Computed values

1. Si(111) terminated with one H per outermost Si atom, etch step (*Si)3SiF + F(g) → (*Si)2SiF2 + *Si• (F• breaking the Si-Si back bond), 1.15 nm^2 surface supercell: HSE06-D3(BJ)//r2SCAN+rVV10 (remark: this method missed its lab check on barriers; a barrierless path may exist; its electronic state is in doubt; semilocal DFT tends to lower or remove radicals' barriers; the etchant has already bound at the start; the saddle covers only part of the step; the saddle may be that of another motion) reverse barrier 1.10 eV
2. amorphous Ga-Zn-O with Ga:Zn = 2:1, Zn atom (with a share of the trapped electrons; neighbours O at 2.01, 2.10 and 2.11 Å; nearest metal Ga at 2.40 Å; 1.58 Å from the defect) at an O vacancy with one H 2.5 Å away (charge -1; as H on metal; the missing O was bonded to 2 Ga and 2 Zn; the metals nearest to the vacant site are Zn at 1.6 Å, Ga at 2.1 Å, Ga at 2.2 Å, Zn at 2.4 Å and Ga at 3.6 Å): HSE06 ΔSCF on r2SCAN geometries (remark: not checked against measurements; a learned potential made the glass; metals trap two of the electrons; without the cell's charged background, about 0.2 eV higher per unit of positive charge) Zn 2p BE shift vs. mean Zn BE of the defect-free film -0.11 eV
3. H/GaN(0001̄), reaction CH3(g) + H* → CH4(g) (abstraction by a radical) at a surface N atom, θ(H) = 3/4, in-plane cell area 1.05 nm²: transition-state theory on r2SCAN+rVV10 (remark: this method missed its lab check on barriers) log10 of the reaction rate per free site in s⁻¹ from the gas at 1 Torr and 700 °C 2.5, log10 of the reaction rate per free site in s⁻¹ from the gas at 1 Torr and 900 °C 2.8, log10 of the reaction rate per free site in s⁻¹ from the gas at 1 Torr and 1100 °C 3.1
4. wurtzite aluminum nitride, complex formed by an Y-for-Al substitution and a Ti-for-Al substitution (Y_{Al}–Ti_{Al}), charge -1, spin 1, about Cs symmetry, nucleus: Ti with 5 N at 2.04 to 2.69 Å, part of the defect and with the most spin: DD-PBE0 on HSE06 geometries (remark: transition-metal guests' couplings missed their lab check; much of the isotropic part may be the PAW potential's error; the orbital term is left out, and may be large) isotropic HFCC of titanium-47 29.4 MHz
5. an adlayer of CH3 on Al/Cu-terminated η2-CuAl(001) (axes b < c < a), 1.23 nm² cell: rev-vdW-DF2 work function Φ at 0.8 nm⁻² 4.24 eV, adsorbate Bader charge, averaged over the adlayer, at 0.8 adsorbates/nm² -0.72 e, work function Φ at 4.1 nm⁻² 4.72 eV, adsorbate Bader charge, averaged over the adlayer, at 4.1 adsorbates/nm² -0.71 e, work function Φ at 5.7 nm⁻² 4.88 eV, adsorbate Bader charge, averaged over the adlayer, at 5.7 adsorbates/nm² -0.69 e
6. gas-phase HF activation by W(CO)₅ through oxidative addition to yield WHF(CO)₅: r2SCAN-D4//ωB97X-D3(BJ) (remark: the same calculation in ωB97M-V missed its lab check on activation energies) activation enthalpy ΔH‡ at 298 K for the singlet pathway from isolated reactants 43.5 kJ/mol
7. POF₃* → PF₂O* + F* on Pt(111): harmonic transition-state theory on RPBE//rev-vdW-DF2 (remark: the saddle is mainly another motion than the bond's breaking) log10(k_rev/s⁻¹) at 300 °C, per site at unit coverages 6.6, log10 of the reactive uptake coefficient per gas-surface collision at T = 300 °C -16.4
8. chlorinated α-Al₂O₃ (0001), terminal Cl at 5.1 nm⁻², bridging OH at 5.1 nm⁻², C atom (in C4H12NSi; bonded to 3 H and C; one of 2 alike) of the adsorbed product of the step O-H* + SiH2(NEt2)2 → O-SiH2(NEt2)* + HNEt2, adsorbate coverage of 0.73 per nm²: r2SCAN ΔSCF on r2SCAN+rVV10 geometries (remark: its lab check passed, but had no case like this; the product may have lower forms) BE(C 1s) relative to E_vac of the surface prior to adsorption (single-line experimental calibration) 290.61 eV
9. α-cristobalite SiO2(101) with 4.9 OCH3 per nm², Al atom (in C2H6Al; bonded to 2 C, and to 2 O of the surface) of reacted AlMe3 (split into C2H6Al (on O) and C2H6 (with CH3 from the slab, with no bond to the surface)), coverage 0.61 per nm²: PBEsol ΔSCF on r2SCAN+rVV10 geometries (remark: not checked against measurements; other products may be lower) Al 2p3/2 core-level shift vs. Al bonded to 3 C in gas-phase Al(CH3)3 -1.61 eV
10. amorphous In-Ga-O with In:Ga = 1:2, Ga atom (bonded to 5 O at 1.91 to 2.13 Å), melt-quench model no. 7, without defects: LAK on r2SCAN geometries (remark: such values missed their lab check; a learned potential made the glass; the sign means little, as η is near 1) ⁷¹Ga quadrupolar coupling constant C_Q 16.1 MHz
11. 4H-silicon carbide, Au in an interstitial position (Auᵢ), 4H polytype, charge 0, spin 1/2, about C1 symmetry, nucleus: C with 4 Si at 1.79 to 1.90 Å, 1.79 Å from the atom with the most spin: hybrid DFT (HSE06) (remark: this charge is never the stable one) smallest-magnitude principal value of the ¹³C hyperfine tensor 24.1 MHz, intermediate-magnitude principal value of the ¹³C hyperfine tensor 24.4 MHz, A(¹³C) principal value (largest in magnitude) 39.0 MHz, core spin-polarisation contribution to the ¹³C Fermi contact term -4.11 MHz
12. aqueous cleavage of the Si-O bond of SiF3-OAl(OH)3⁻ (a cluster model of a silicate of Al) by F⁻, 3 additional explicit water molecules, 1 M etchant, associative mechanism: ωB97M-V/SMD//B3LYP-D4 (remark: this method missed its lab check; continuum solvation is poor at so high a charge; includes the metal's uptake of water; the metal may hold too few waters; forms with a further bridge, which can be much lower, were left out) electronic energy of adduct INT3 minus the sum of the electronic energies of the isolated reactants -84.2 kJ/mol, electronic energy of the fourth transition state (Si–O bond breaking) with respect to the isolated reactants -53.0 kJ/mol, electronic energy change from the isolated reactants to the product complex -74.9 kJ/mol
13. heavily doped Ge (Fd-3m) with S substituting for 1.56% of the host atoms (6.8×10²⁰ cm⁻³), neutral dopants on a regular lattice, r2SCAN cell of the dopant-free crystal, SOC off, L valley used for the CBM: LAK on r2SCAN geometries (remark: not checked against measurements; its carriers are neither clearly free nor bound) calculated ΔEg on doping (host-like band edges) -0.023 eV
14. C₂H₆/monoclinic HfO₂(001) adsorption system, bare surface, undissociated, 0.95 molecules/nm²: RPBE-D3//r2SCAN+rVV10 (remark: the surface is metastable, as it has a lower form) binding energy to the surface (negative if bound) -0.23 eV
15. conversion of adsorbed H₂ and Cl into adsorbed HCl and H on Si-terminated HfSi(210) (axes b < c < a): rev-vdW-DF2 (remark: freeing the products takes more than this barrier; a reactant or product has no intact minimum) r‡(H–H), breaking bond 1.56 Å, H-Cl bond length in the transition state (forming bond) 1.34 Å, ν‡ (magnitude of the imaginary frequency, fixed slab) 206 cm⁻¹, q_Bader(ads) at the TS -0.58 e, zero-point energy correction to the forward activation energy -0.06 eV
16. β-Si3N4(0001) with 6.0 NH2 and 6.0 NH per nm², after adding 5.3 HCl per nm², one impact of a neutral 25 eV Ar atom, incident along the normal, on a line that passes 1.56 Å from Cl 2.5 Å above the top and 0.60 Å from H 0.7 Å above the top, slab at 0 K, depths below the host's highest atom, negative above it: r2SCAN molecular dynamics (remark: one trajectory, not a mean) slab kinetic energy at 1.2 fs 0.00 eV, slab kinetic energy at 7.1 fs 0.00 eV, slab kinetic energy at 13 fs 0.01 eV, slab kinetic energy at 19 fs 0.26 eV, slab kinetic energy at 25.3 fs 1.99 eV, slab kinetic energy at 32.1 fs 4.56 eV
17. single GaSe-type AlS layer on a single PtS₂ layer in antiparallel orientation and AbC BaaB registry, stacking sequence read from the bottom up, capital letters denote anions, lattice-matched by strain: DFT (LDA) (remark: not checked against measurements) VBM relative to the vacuum level above -6.002 eV, CBM vs. vacuum (top surface) -4.551 eV
18. polar o-Hf₀.₅Zr₀.₅O₂ co-doped on the cation sublattice with Ga (6.25%) and P (6.25%), zero stress, single Hf₁₄Zr₁₄Ga₂P₂O₆₄ SQS, single domain, axis 1 ∥ long axis, axis 3 ∥ P (fluorite reference): hybrid DFT (HSE06) (remark: not checked against measurements) stiffness coefficient C44 79 GPa, stiffness coefficient C55 54 GPa, stiffness coefficient C66 81 GPa
19. monoclinic zirconium dioxide [No. 14], Mn-for-Zr substitution (Mn_{Zr}), net magnetization 4 μB (q = +1), 3 μB (q = 0): DFT (r2SCAN) (remark: the spin is unsure; such values missed their lab check) effective phonon energy at charge +1, +1/0 configuration coordinate 25 meV, Franck–Condon energy EFC in final charge state 0, from the ground-state geometry of initial charge state +1 0.82 eV, Huang–Rhys factor in charge state 0, starting from the geometry of charge state +1 18, effective phonon energy at charge 0, +1/0 configuration coordinate 36 meV, FWHM at 0 K of the luminescence from electron capture by a centre of charge +1 0.53 eV
20. (Y + Sb)-doped rutile TiO₂ (16-f.u. cell, Ti sites substituted with 1 Y and 1 Sb), lowest-energy configuration found, relaxed to zero stress, space group Cm, parent rutile axes with a ≤ b: PBEsol on r2SCAN+rVV10 geometries (remark: not checked against measurements; the rutile cell can't hold a distortion that may lower it) mean Z*aa(Sb) 5.77 e, average Z*bb(Sb) 5.77 e, mean Born effective charge Z*cc of Sb 5.86 e, mean Z*aa(O) -2.96 e, average Z*bb(O) -2.96 e, mean Born effective charge Z*cc of O -3.51 e
21. cubic indium(III) phosphide [No. 216], Hf interstitial migration, path: the lowest for long-range travel, charge +4: hybrid DFT (HSE06) (remark: the same calculation in r2SCAN missed its lab check) lowest principal value of the migration dipole tensor, P_saddle − ⟨P_ground⟩ with the ground state averaged over its orientations (positive when it dilates the lattice) -3.9 eV, intermediate principal value of the saddle-point elastic dipole tensor relative to the orientation-averaged ground state (positive = expansive) 3.3 eV, largest principal value of the saddle-point elastic dipole tensor relative to the orientationally averaged ground-state dipole tensor (positive for lattice expansion) 3.3 eV
22. adsorbate-free wurtzite-type ZnO(101̄0), N atom (in C4H12NSi; bonded to 2 C and Si, and to Zn of the surface) of the adsorbed product of the step SiH2(NEt2)2 → SiH2(NEt2)* + NEt2*, adsorbate coverage of 0.75 per nm²: r2SCAN ΔSCF on r2SCAN+rVV10 geometries (remark: not checked against measurements; the product may have lower forms) core-level N 1s binding-energy shift relative to N bonded to 2 C and Si in gaseous SiH2(NEt2)2 1.09 eV, initial-state part of the N 1s shift (relative to N bonded to 2 C and Si in gaseous SiH2(NEt2)2) 2.42 eV, final-state (screening) part of the N 1s shift (relative to N bonded to 2 C and Si in gaseous SiH2(NEt2)2) -1.33 eV
23. Ga vacancy plus 3 H near the interface of Al₂O₃ on GaN(0001), 0.8 Å into the GaN from its (0001) gallium-face interface with Al₂O₃ (interface 1): hybrid DFT (HSE06) (remark: one site in one model; the defect moves or rebonds away from this site; includes a wider rearrangement of the stack; not checked against measurements) energy of reaction for passivation, with the atomic chemical potential fixed by H₂ molecules and EF at the centre of the GaN band gap (negative if energy is released) -6.78 eV
24. hexagonal lanthana, Cu-for-La substitution (Cu_{La}), charge +1, spin 1/2, about C1 symmetry, nucleus: La with 7 O at 2.33 to 2.81 Å, 2.81 Å from the atom with the most spin: DD-PBE0 on HSE06 geometries (remark: a lower, rearranged state exists) atomic spin population (Voronoi partitioning) -0.004 electrons